DFT results

| formula | system | theory | remark | mean internuclear distance r of the bonds taking part in the stretch [Å] |
|---|---|---|---|---|
| Ru(0001), with a quarter layer of O in hcp hollows (2×2) | band of the C-C stretch of CH bonded to two C and Pt (mixed with the bend of CH bonded to two C and Pt; antisymmetric deformation of CH3 bonded to Pt; the highest in wavenumber of 4 such; one mode per cell) at the reacting site after the step Pt(MeCp)Me3 → C9H15Pt* + H* (Pt(MeCp)Me3 dissociates at a C-H bond of the ring's methyl), 1.0 nm² supercell | GGA-PBEsol | the product may have lower forms | 1.412 |